compound	space group	case	method	remark	result
AgAlTe2	P3m1	(11-20) surface, 6.6 Å film	DFT (PBEsol)	-	γ_surf 0.18 J/m²
monoclinic Ga₇AlSbP₂As₅	Pm	-	GFN1-xTB (tight binding)	-	bulk modulus 60 GPa
orthorhombic platinum silicide(001) slab	-	film thickness 11.9 Å	DFT (PBEsol)	-	γ_surf 1.72 J/m²
TaMo	-	(100) film, around 10 angstroms thick, outermost tantalum swapped out for titanium	DFT (PBE)	-	D(E) averaged from about 0.2 eV below to about 0.2 eV above E_F 1.240 states/eV per atom
CdHgS2	P3m1	(11-20) surface, 6.2 Å film	DFT (PBEsol)	-	ionisation energy 5.93 eV
rhombohedral Co₃NiPd₄	R3̄m	-	SevenNet-0 (machine-learned potential)	-	atomic volume 13.4 Å³/atom
rhombohedral GeSb₂Te₄ (GST124)	R3m	sheet, 1-layer slab	DFT (PBE)	doubtful	electron affinity χ 4.19 eV
orthorhombic Mo₂VReS₈	Pmm2	neutral molybdenum on the sulfur site (next to 2 Mo and 1 Re), 24-atom supercell	rev-vdW-DF2	-	D(E) averaged from about 0.4 eV below to about 0.4 eV above E_F 0.300 states/eV per atom
rhombohedral Zr₄C₃N(112̄0) slab	R3̄m	film thickness 5.0 Å	r2SCAN meta-GGA	-	D(E) averaged from about 0.2 eV below to about 0.2 eV above E_F 0.439 states/eV per atom
K2PtF6	P-3	neutral K vacancy, 27-atom cell, from the pure elements	DFT (PBEsol)	-	energy of formation 5.33 eV
monoclinic HfTi₃Si₄	Pm	-	DFT-LDA	-	D(E) averaged from about 0.4 eV below to about 0.4 eV above E_F 0.385 states/eV per atom
trigonal TiTaWN₃	P3m1	oxygen atom occupying a nitrogen lattice site (next to 3 Ta and 3 W), 1 out of 12	SCAN	-	D(E) averaged from about 0.4 eV below to about 0.4 eV above E_F 0.236 states/eV per atom